Calculations on a regular Si atom (as a self-trapping site) near the interface of SiO2 on Si(001) (model 2) (2.2 Å into the amorphous SiO2 from interface 2, at a site bonded to 4 O) with HSE06 hybrid DFT (remark: one site in one model) yield a net spin magnetic moment in charge state 0 of 0.00 μB.